Calculated properties

crystal, symmetry, system, theory, result
rhombohedral NbSnPtTe6, "R3, rhombohedral", "+2% biaxial strain in the (0001) plane, other dimensions held", v2-sregTM, density of states within about 0.2 eV of the Fermi energy 0.458 states/eV per atom
Ba4Mg8SnBiAs6, I-42m, -, r2SCAN, computed E_g 0.0 eV
tetragonal ZnLa5S8, "I-4, tetragonal", -, r2SCAN+SOC, formation energy from the elements -2.2 eV/atom
monoclinic C6HI2N3O6, "C2, monoclinic", -, r2SCAN+rVV10, computed E_g 2.1 eV